{"formula": "HfGeO4", "sg": "Cmmm", "case": "+3.6% shear strain between [001] and [100]", "xc": "GW (G0W0 from PBE)", "calculated electronic band gap [eV]": 3.3}
{"formula": "trigonal HfO6V2", "sg": "P-3m1", "xc": "optB86b-vdW", "average DOS within approximately ±0.2 eV of the Fermi level [states/eV per atom]": 0.578, "degree of spin polarisation around EF [%]": 100, "largest local magnetic moment (spin contribution) [μB]": 1.121}
{"formula": "rhombohedral O10TiZr4", "sg": "R-3m", "xc": "rigid-ion Morse (force field)", "remark": "without LO-TO splitting", "highest optical phonon frequency at Γ [cm^-1]": 755}
{"formula": "Sc2InAl2N5", "sg": "R-3m", "case": "+3% biaxial strain in the (0001) plane", "xc": "PBEsol", "electron effective mass m* [m₀]": 0.43}
{"formula": "trigonal HfMoSi", "sg": "P3m1", "xc": "PBE", "average DOS within approximately ±0.2 eV of the Fermi level [states/eV per atom]": 0.521, "mean Fermi velocity ⟨vF⟩ [10⁵ m/s]": 4.109}
{"formula": "NaCl-type gadolinium(III) nitride", "case": "under an applied pressure of 8 GPa", "observed": "GdN (cubic, Fm-3m) at ambient pressure: density 9.14 g/cm³; GdN (rocksalt, Fm-3m) at ambient pressure: a = 4.98 Å", "xc": "PBEsol", "lattice parameter a [angstrom]": 4.850, "density [g/cm3]": 9.969, "mean nearest-neighbour distance [angstrom]": 2.425, "shortest Gd–neighbor distance in the first coordination shell [angstrom]": 2.425, "distance from gadolinium to the furthest atom in its first coordination sphere [angstrom]": 2.425, "volume change [%]": -4.453}
{"formula": "rhombohedral Li2NbO6Ta", "sg": "R-3", "case": "+1.6% equibiaxial strain in (0001)", "xc": "PBEsol", "lattice parameter a [angstrom]": 5.244, "cell length c [angstrom]": 13.57, "density [g/cm3]": 5.916, "mean nearest-neighbour distance [angstrom]": 1.995, "shortest Li–neighbor distance in the first coordination shell [angstrom]": 2.032, "distance from lithium to the furthest atom in its first coordination sphere [angstrom]": 2.032}
{"formula": "trigonal Ga4In4S3Se5", "sg": "P3m1", "xc": "LDA", "V/N [Å^3/atom]": 25}
{"formula": "trigonal Al2CuIr", "sg": "P3m1", "xc": "PBEsol", "bulk resistivity × MFP, basal plane [10⁻¹⁶ Ω m²]": 8.938, "ρ × λ parallel to the c axis [10⁻¹⁶ Ω m²]": 9.106}
{"formula": "hexagonal Cu10ScSr", "sg": "P6/mmm", "xc": "PBE", "V/N [Å^3/atom]": 15}
{"formula": "α-NaFeO2-type potassium bismuth disulfide", "xc": "PBE", "remark": "without LO-TO splitting", "highest optical phonon frequency at Γ [cm^-1]": 244}
{"formula": "ClITl2", "case": "freestanding sheet", "xc": "PET-OMAD-S (machine-learned potential)", "remark": "without LO-TO splitting", "highest optical phonon frequency at Γ [cm^-1]": 145}